First-principles data

polar Pca2_1 Hf0.5Zr0.5O2(001) slab between the Ti faces of two TiN(111) electrodes shorted together, 8 cation planes thick, ordered alloy, rock-salt TiN strained to fit the film, abrupt single-domain model, polarization counted from cubic fluorite, polarized from bottom to top, with one O vacancy between cation planes 7 and 8 from the bottom, on a site that is fourfold in the bulk, one per 79 Å², neutral cell by PBEsol with a finer k-mesh on r2SCAN+rVV10 geometries (remark: not checked against measurements; the film became distorted at an interface) → formation energy of a vacancy with respect to O2 at 0 K, without correction 5.48 eV
wurtzite AlN(0001) capacitor with short-circuited Ag(110) electrodes, 8 cation planes thick, fcc Ag strained to fit the film, abrupt single-domain model by RPBE on r2SCAN+rVV10 geometries (remark: the same calculation in r2SCAN+rVV10 missed its lab check; the electrode is strained by up to 7.0%; an electrode reconstructed; includes any change in the interface's bonding) → ferroelectric modulation of the electron barrier height (polarisation away from minus towards the electrode) 1.30 eV